First-principles data

Yb2SnGe2 [P4/mbm], Zn substituting for Ge, 1 in 12 | r2SCAN (remark: doubtful: two programs disagree under PBEsol) | lattice constant a 7.325 angstrom | c-axis lattice parameter 4.295 angstrom
Ba2Rh [P-3m1], (11-20) surface, 8.8 Å film | HSE06 (remark: doubtful: it includes the strain energy of another functional's geometry) | surface formation energy 0.3 J/m2